Formula & Symmetry & Case & Theory & Remark & Result \\
\hline
amorphous In-Ga mixed oxide with a molar In-to-Ga ratio of 1:5 & - & Ga atom (bonded to 4 O; 3.98 Å from the defect) at an O vacancy (charge +2; the missing O was bonded to 3 Ga; nearest metals Ga at 2.2 Å, Ga at 2.6 Å, Ga at 2.9 Å, Ga at 3.1 Å and Ga at 3.1 Å) & DFT (r2SCAN) & not checked against measurements; a learned potential made the glass; without the cell's charged background, about 0.2 eV higher per unit of positive charge; with the core hole its sign may differ & Ga 1s binding energy shift in the initial-state approximation, relative to the Ga mean in the pristine film 0.25 eV; defect-induced initial-state shift in the Ga 1s binding energy of the same atom 0.10 eV \\
4H-CSi & - & pair made of a scandium-for-silicon substitution and an interstitial fluorine atom, 4H polytype, charge -1, spin 1/2, on the quasi-cubic site of Si, about C1 symmetry, nucleus: Si with 4 C at 1.87 to 1.89 Å, 4.38 Å from the atom with the most spin & DD-PBE0 on HSE06 geometries & this charge is never the stable one; the isotropic part lacks core polarization & A$_{iso}$(²⁹Si) -16.5 MHz; A$_{dip}$(²⁹Si) (A∥ = A$_{iso}$ + 2A_dip) -3.72 MHz \\
hexagonal La$_{2}$O$_{3}$ & P$\bar{3}$m1 & nickel-for-lanthanum substitution, spin magnetic moments of 2 and 1 μB in charge states -1 and -2, respectively, metastable in charge state -2 & HSE06 + one-dimensional multiphonon theory & it has rearranged away from the named sites; one vibration describes it poorly; such values missed their lab check badly, and real capture can be far faster & direct multiphonon-emission cross section for conduction-band electron capture at 300 K, q = -1 4.2e-15 cm²; direct multiphonon-emission cross section for conduction-band electron capture at 150 K, q = -1 2.1e-15 cm²; direct multiphonon-emission cross section for conduction-band electron capture at 450 K, q = -1 5.1e-15 cm²; nonradiative electron capture coefficient at 300 K, direct multiphonon emission, for a center initially in charge state -1 4.8e-08 cm³/s; apparent activation energy for thermally activated electron capture, from σ$_{n}$(T) near 300 K, capture at charge -1 0.02 eV \\
wurtzite GaN & P6$_{3}$mc & pair made of an iron-for-gallium substitution and a zinc-for-gallium substitution, charge -1, spin 5/2, about Cs symmetry, nucleus: Ga with 4 N at 1.94 to 1.95 Å, 3.19 Å from the atom with the most spin, mean of 2 alike, the higher in isotropic coupling's size of 2 such & PBEsol on HSE06 geometries & - & C$_{Q}$(⁶⁹Ga) 1.92 MHz; Voronoi spin population of the atom 0.013 electrons \\
thermal ALD of Cu on Cu(111) using Cu(hfac)(cod) followed by HCHO & - & doses: 10 Pa for 2 s then 100 Pa for 10 s, with 5 s purges, cod: 1,5-cyclooctadiene, hfac: hexafluoroacetylacetonate & a mean-field microkinetic model on RPBE//rev-vdW-DF2 (worse than guessing on published processes) & this model missed its lab check; the precursor already loosens a ligand as it lands; the model has no sink for the precursor's carbon, so any that stays limits growth; no growth of Cu; that may be false, as this functional puts deposition too far uphill & net per-cycle Cu growth at 100 °C 0.00 atoms/nm²; net per-cycle Cu growth at 200 °C 0.00 atoms/nm²; net per-cycle Cu growth at 300 °C 0.00 atoms/nm²; net per-cycle Cu growth at 400 °C 0.00 atoms/nm² \\
baddeleyite-type HfO$_{2}$ & - & pair made of a calcium-for-hafnium substitution and a tungsten-for-hafnium substitution, charge -2, spin 1, about C1 symmetry, nucleus: Hf with 7 O at 2.06 to 2.25 Å, 3.41 Å from the atom with the most spin & hybrid DFT (HSE06) & hardly checked against measurements for such a metal; the isotropic part lacks core polarization & A$_{iso}$(¹⁷⁷Hf) 7.09 MHz; ¹⁷⁷Hf anisotropic hyperfine parameter b (A∥ = a + 2b) -0.22 MHz \\
β-Ga2O3 & C2/m & Be on Ga's site next to Ca on Ga's site, charge 0, at a 6-fold site of Ga and a 4-fold site of Ga, C1 symmetry, local vibrational mode: the 2nd highest of 2, shared by the defect's O and Be & RPBE at r2SCAN's lattice & its lab check passed, but had no case like this & vibrational frequency in the harmonic approximation 873 cm-1 \\
Ir(111), with a quarter layer of O in fcc hollows (2×2) & - & Br atom (bonded to Ti) of intact adsorbed TiBr4, coverage 0.98 per nm² & PBEsol ΔSCF on r2SCAN+rVV10 geometries & its lab check passed, but had no case like this; at best metastable, as a reacted form is lower; a bond of the surface opens & E$_{B}$(Br 3d5/2) (E$_{F}$ = 0, calibrated to one experimental line) 68.45 eV \\
densified amorphous SiO2 & - & reaction Si-O + NH3 → Si-NH2 + H-O of one molecule with one Si-O bond, at one 1.61 Å bond picked as typical, with the attacked Si bonded to 4 O, and the leaving O to 2 Si at an angle of 148° to the bond & r2SCAN on r2SCAN+rVV10 geometries & not checked against measurements; the glass is a bond-switching model & E(pre-reaction complex) − E(empty glass) − E(free molecule) 0.09 eV \\
InGaZnO4 (R3m) with B on 6.25% of the Zn sites (7.7×10²⁰ cm⁻³) & - & crystal with Ga and Zn in separate layers, periodic array of neutral dopants, at the undoped r2SCAN lattice, site symmetry m, no spin-orbit coupling & DFT (r2SCAN) & not checked against measurements; another form is close in energy, and other methods may prefer it & v$_{doped}$/v$_{undoped}$ (band velocity at the Fermi surface, supercell folding corrected) 0.99; fraction of spectral weight remaining in the unfolded band at the Fermi surface (FS) 97 %; B character of the band at the Fermi surface 0.2 %; pre-doping band weight on the replaced atom at E$_{F}$ 0.5 % \\
Sb in the Mo Σ17 (530)[001] symmetric tilt GB (bcc) & - & solute swapped for a Mo atom 1.9 Å from the plane of the boundary, one per 0.87 nm² of boundary area & DFT (r2SCAN) & this method missed its lab check & segregation energy ΔE$_{seg}$ from a bulk Mo substitutional site (negative if bound) -0.79 eV \\
bond-breaking step C$_{2}$H$_{5}$* → CH$_{3}$* + CH$_{2}$* on the Al/Cu-terminated (101) slab of θ-CuAl$_{2}$ & - & - & optB88-vdW//rev-vdW-DF2 & the same calculation in rev-vdW-DF2 missed its lab check & activation energy from the adsorbed reactant 1.99 eV \\
reduced-density amorphous InGaZnO$_{4}$ (ρ = 4.75 g cm⁻³) & - & H atom (neighbours Zn at 1.53 Å (which has 2 O); nearest O at 3.10 and 3.13 Å) at an O vacancy with one H 3.0 Å away (charge -1; as H on metal; the missing O was bonded to 2 In and 1 Zn; the metals nearest to the vacant site are In at 1.4 Å, In at 2.4 Å, Zn at 2.6 Å, Ga at 3.1 Å and In at 3.7 Å) & HSE06 on r2SCAN geometries & such values missed their lab check, which had only other elements; a learned potential made the glass; metals trap two of the electrons, and in HSE06 such forms are almost never as stable as charge +1 & C_Q(²H) 0.074 MHz; quadrupole asymmetry parameter η 0.03 \\
GaAlAs$_{2}$ (P-4m2) with a substitutional Cd concentration of 6.8×10²⁰/cm³ (6.25% of Ga lattice sites) & - & periodically doped ordered alloy, neutral impurities, r2SCAN cell parameters from before doping, excluding SOC & DFT (r2SCAN) & not checked against measurements & hole–dopant scattering potential (rms matrix element × cell volume) for states 0.55 Å⁻¹ apart and 0.21 eV from the band edge 18 eV Å³ \\
hexagonal B$_{2}$Ta & P6/mmm & fluorine interstitial migration & r2SCAN+rVV10 on rescaled r2SCAN geometries & not checked against measurements; the real crystal is probably full of vacancies, unlike this ideal one & diffusion barrier in the (001) plane without zero-point correction 0.37 eV; energy barrier to diffusion parallel to the (001) plane with zero-point vibrational energy from r2SCAN 0.35 eV \\
bilayer of GaSe-type Ga2SeTe (Se-Ga-Ga-Te from the bottom) on SnSe2 in AbC AbbA stacking & - & stacking written from the bottom layer up, anion sites capitalized, lattice mismatch fully accommodated by strain & rev-vdW-DF2 with spin-orbit coupling & not checked against measurements; rough, as the gap is nearly or fully closed & valence-band maximum (VBM) at Γ vs. vacuum above the slab -4.805 eV; layer-projected weight of the valence band maximum (VBM) on layer 1 from the bottom 0.00 %; layer-projected weight of the valence band maximum (VBM) on layer 2 from the bottom 100 %; conduction band minimum at M relative to the top vacuum level -4.864 eV; layer-resolved CBM weight (layer 1, numbered bottom to top) 93 %; layer-resolved CBM weight (layer 2, numbered bottom to top) 7 % \\
zinc-blende ZnS(110), with one H2S for each top Zn, a third of them split into SH and H & - & etch step *Zn + *SH + HI(g) → *Zn-I + H2S(g) (HI turning SH into H2S), 1.22 nm² cell & r2SCAN+rVV10 & - & product-state Zn-I distance between the atoms intended to bond 4.65 Å \\
free-standing ($\bar{1}$11) slab of monoclinic (P21/c) Hf$_{0.5}$Zr$_{0.5}$O$_{2}$ with 6 cation layers & - & Hf and Zr in alternate planes, with 2 H2O taken up on each face, doped with 1 Ti for Hf per 44 Å² cell, dopants in the second cation layer at the face with the higher vacuum level before doping & r2SCAN on r2SCAN+rVV10 geometries & not checked against measurements & E$_{sol}$ vs. TiO$_{2}$ (rutile, consumed) and HfO$_{2}$ (monoclinic, released) 0.347 eV per Ti \\
w-AlN & - & pair made of a zinc-for-aluminum substitution and a nitrogen vacancy, charge -2, atom: Zn with 3 N at 2.07 to 2.20 Å and 1 Al at 2.62 Å, part of the defect & r2SCAN ΔSCF & such values missed their lab check, which had only other elements & ΔE$_{B}$(Zn 2p) relative to Zn_Al (q = -1) -0.51 eV; initial-state Zn 2p binding-energy shift with respect to the Zn_Al defect with charge -1 0.04 eV; final-state contribution to the Zn 2p core-level shift relative to Zn on the Al site in charge state -1 -0.55 eV \\
the gas-phase ion-pair formation e⁻ + GaCp3 → GaCp2⁺ + Cp⁻ + e⁻ & - & - & B2GP-PLYP-D3(BJ)//ωB97X-D3(BJ) & not checked against measurements & thermochemical threshold E$_{th}$(0 K) 6.59 eV \\
monoclinic ZrO2 & P21/c & Mn on Zr's site, charge -1, spin 2, about C1 symmetry, nucleus: Zr with 7 O at 2.05 to 2.28 Å, 3.13 Å from the atom with the most spin & r2SCAN on HSE06 geometries & hardly checked against measurements for such a metal; the isotropic part is numerically unsure by about 3 MHz; the isotropic part lacks core polarization; in a test radical the isotropic part was over 25% off the all-electron value & isotropic ⁹¹Zr HFCC -2.85 MHz \\
lone In ad-atom on Pt(100) & - & - & transition-state theory on PBEsol with r2SCAN+rVV10's prefactor & the same calculation in r2SCAN+rVV10 missed its lab check on barriers; the prefactor is assumed, and may be tenfold off & surface exchange rate per path for the adatom at 25 °C 0.75 s⁻¹; surface exchange rate per path for the adatom at 100 °C 270 s⁻¹; surface exchange rate per path for the adatom at 250 °C 230000 s⁻¹; surface exchange rate per path for the adatom at 400 °C 9.7e+06 s⁻¹ \\
sapphire (Al$_{2}$O$_{3}$) & - & interstitial nickel atom, M$_{tot}$ = 1 μ_B at q = +3, M$_{tot}$ = 2 μ_B at q = +2 & DFT (r2SCAN) & such energies were too low in their lab check & photon energy of vertical emission on electron capture at charge +3, if radiative 5.59 eV; vertical valence-band-to-defect transition energy, initial charge +3 1.56 eV \\
Ni/Si-terminated NiSi(010) with one Si atom in the outermost plane replaced by In & - & lattice parameters b < a < c & BEEF-vdW on rescaled rev-vdW-DF2 geometries & the same calculation in rev-vdW-DF2 missed its lab check on pure metals & formation energy of substitutional In at the Si site relative to InH$_{3}$(g) − 3/2 H$_{2}$(g) and Si(s) -2.35 eV; E$_{seg}$ (vs. equivalent site 5.0 Å deep, negative when this site is preferred) -1.82 eV \\
amorphous phase of In-Ga-Zn-O with 1:3:6 cation stoichiometry & - & Ga atom (with a share of the trapped electrons; neighbours O at 1.84, 1.87 and 1.90 Å; nearest metal In at 2.63 Å; 1.93 Å from the defect) at an O vacancy (charge 0; the missing O was bonded to 1 In, 1 Ga and 2 Zn; nearest metals In at 1.6 Å, Ga at 1.9 Å, Zn at 2.1 Å, Zn at 2.1 Å and Zn at 3.5 Å) & HSE06 ΔSCF on r2SCAN geometries & not checked against measurements; a learned potential made the glass & gallium 2p core-level binding energy minus its mean value in the film without defects -0.02 eV \\
reaction Al(Me-amd)* → Al* + Me-amd* on Al-terminated NiAl(100) & - & Me-amd: N,N'-dimethylacetamidinate & optB88-vdW//rev-vdW-DF2 & the same calculation in rev-vdW-DF2 missed its lab check & activation energy from the adsorbed reactant 0.64 eV \\
alpha-AlF$_{3}$ (01$\bar{1}$2), 6-fold coordinated site & - & reaction Al* + PEt3(g) → Al(PEt3)* at a top Al atom (originally bonded to 6 F), 1.92 nm² supercell & RPBE//r2SCAN+rVV10 & not checked against measurements; a state may be metastable & ΔE of ligand uptake -0.35 eV \\
the reaction 1/2 [ScCl3]2(g) + 4 SiH3N(CH3)2(g) → ScSi(s) + 4 CH3NCH2(g) + 3 SiH3Cl(g) + 7/2 H2(g) & - & - & optB88-vdW//rev-vdW-DF2 & this method missed its lab check, putting depositions too far uphill & reaction energy from total electronic energies 7.25 eV; Gibbs free energy of reaction at 200 °C and 1 bar partial pressure of each gas 2.77 eV; Gibbs free energy of reaction at 300 °C and 1 bar partial pressure of each gas 2.00 eV; Gibbs free energy of reaction at 400 °C and 1 bar partial pressure of each gas 1.23 eV \\
first intermediate in the aqueous cleavage of the Si-O bond of Si(NH2)3-OSiH3 (a cluster model of silicon oxynitride) by H2PO4⁻ & - & 3 further explicit waters, etchant at 1 mol/L, associative path; at this point: adduct & B3LYP-D4/C-PCM & - & r(Si–O_leaving) 1.674 Å \\
AlCl₃F adsorbed on the Al/Ru termination of RuAl(110) & - & - & rev-vdW-DF2 & - & d(Cl_ads–Ru_surf), shortest 2.56 Å; d(F_ads–Al_surf), shortest 2.03 Å; longest Al-Cl bond length in the adsorbate 2.18 Å; d_Al–F of the adsorbed species 1.74 Å \\
polar o-ZrO$_{2}$ co-doped on the cation sublattice with Ba (3.12%) and Ta (6.25%) & - & unstressed, one Zr$_{29}$Ta$_{2}$BaO$_{64}$ SQS, uniform polarization inversion, polar → tetragonal → reversed polar & DFT (r2SCAN) & the same calculation in r2SCAN+rVV10 missed its lab check; real films switch at far lower fields & forward-switching intrinsic E$_{c}$, from the steepest gradient of the energy–polarization path 12.3 MV/cm; ideal coercive field from the steepest point of the switching energy profile, backward 6.8 MV/cm \\
the reaction CH3C* + O* → CH2C* + OH* on Rh(100) & - & - & RPBE//rev-vdW-DF2 & not checked against measurements & energy change of the surface reaction, each species adsorbed on its own 0.13 eV \\